Computed values

r2SCAN+U gives MgVBO$_{4}$ in Cmcm a band gap pressure coefficient of -3.3 meV/GPa, a calculated bandgap volume deformation potential α$_{V}$ of 0.69 eV, a calculated hydrostatic deformation potential of the lowest direct gap (dE/d ln V) of 0.76 eV, a relative change in magnetic moment per unit volumetric strain, (dM/M)/(dV/V) of 0.23 and a bulk modulus (K) of 209 GPa.
r2SCAN+rVV10 gives InGa$_{7}$Sb$_{8}$ in F-43m a band gap pressure coefficient of 113 meV/GPa, a calculated bandgap volume deformation potential α$_{V}$ of -6.14 eV and a bulk modulus (K) of 54.2 GPa.